Calculated properties

formula	space group	case	functional	remark	net spin moment [Bohr magnetons per atom]
monoclinic InCrGaF6	C2	-	LDA+U	-	0.44
orthorhombic Zr2Co3NiSi4	C222	-	DFT (r2SCAN)	-	0.09
monoclinic VSn2S4Se2	Cm	(010)-layered antiferromagnetic order	rVV10	-	0.00
triclinic C12H10CuN12	P-1	-	DFT (r2SCAN)	-	0.03
MnNi2Al	Cmmm	on the lattice of MnPt2Al	DFT (r2SCAN)	-	1.23
Fe6O	P-31m	-	DFT (r2SCAN)	-	2.48
LaMnAl6	P4/mmm	on the lattice of SrMnAl6	hybrid DFT (HSE06)	-	0.38
trigonal V2Se3	P-31c	-	MS1	-	0.80
PbFCl-type GdOCl	-	+3% uniaxial deformation along [001]	GAM	-	2.33
tetragonal UAs2	P4/nmm	-	HISS	-	0.68
ZrCrSi4C6	Pmm2	-3% uniaxial strain along [001], other dimensions held	DFT (r2SCAN)	-	0.16
tetragonal Cr3FeS4	I-42m	lattice parameters set to Cu3FeS4 values	HISS	-	1.75
MnAu3Al	P21/m	-	hybrid DFT (HSE06)	-	0.89
rhombohedral HfTi2Cr2N5	R3m	(0001) biaxial strain, ε_∥ = +2.4%, ε_⊥ = 0	DFT-LDA	-	0.53
hexagonal FeNiP	P-62m	lattice parameters set to FeNiAs values	TPSS	-	0.72
monoclinic Cu4Ni2SiGeO10	Cm	-	DFT (r2SCAN)	doubtful: two programs disagree under PBEsol	0.44